Calculated properties

AgBrCl (P21/m), +2% [010] uniaxial strain, lateral dimensions fixed by vdW-DF3-opt2 => D(E) averaged from about 0.2 eV below to about 0.2 eV above EF 0.742 states/eV per atom
ScAuAg (I4mm) by r2SCAN => D(E) averaged from about 0.2 eV below to about 0.2 eV above EF 0.349 states/eV per atom, mean Fermi speed 5.746 10⁵ m/s
MgLaPd2Ge (I-4m2) by MS2 => D(E) averaged from about 0.2 eV below to about 0.2 eV above EF 0.639 states/eV per atom
Ag3Cu (P63/mmc), on the lattice of Pt3Cu by SOGGA => D(E) averaged from about 0.2 eV below to about 0.2 eV above EF 0.315 states/eV per atom
EuMn2Sb2 (P3m1) by AM05+U => D(E) averaged from about 0.2 eV below to about 0.2 eV above EF 0.349 states/eV per atom, spin polarisation of the electronic states near the Fermi level 14.38 %, largest on-site spin moment 6.765 μ_B
Sc5SbP4 (Immm), on the lattice of Y5SbP4 by PBEsol => D(E) averaged from about 0.2 eV below to about 0.2 eV above EF 0.173 states/eV per atom
Pd3Si (Pm-3m) by LDA => D(E) averaged from about 0.2 eV below to about 0.2 eV above EF 0.282 states/eV per atom, mean Fermi speed 2.431 10⁵ m/s, Hill shear modulus 78.46 GPa, Young's modulus (Voigt–Reuss–Hill average) 210.9 GPa, elastic stiffness c11 300.0 GPa, elastic stiffness c12 188.6 GPa
SrAu4Ag (F-43m) by HSE06 (remark: doubtful) => D(E) averaged from about 0.2 eV below to about 0.2 eV above EF 0.345 states/eV per atom